Task: estimate the WC result for a substitutional lutetium impurity at the titanium site in half-Heusler TiPtGe in F4̄3m, cubic (substitution level 1/8) (remark: doubtful).
Answer: net spin moment of the cell 0.287 μB and largest spin moment on one atom 0.036 μB